DFT results

At the MVS level, MnFe3N4 [P-43m] shows a mean density of states in a window of roughly ±0.2 eV centred on EF of 0.541 states/eV per atom, a spin polarization near the Fermi level of 1.39 % and a largest atomic spin magnetic moment of 3.343 μB.